crystal	symmetry	functional	absolute value of the nuclear quadrupole coupling constant of scandium [MHz]	highest ν_NQR(Sc) [MHz]	principal EFG component Vzz at the O site [×10²¹ V/m²]	asymmetry parameter η of the O EFG tensor	absolute value of the nuclear quadrupole coupling constant of oxygen [MHz]	highest ν_NQR(O) [MHz]
Sc4La2Si3O2	#139	r2SCAN meta-GGA	14.5	3.09	-0.63	0.00	0.390	0.117